According to DSH, Ca4P2ClBr (space group No. 10) has a calculated electronic band gap of 2.95 eV. At the LDA level, Zn5OSe4 (space group I-4m2) shows a directional harmonic mean hole mass ⟨1/mh*⟩⁻¹ of 0.211 m_e.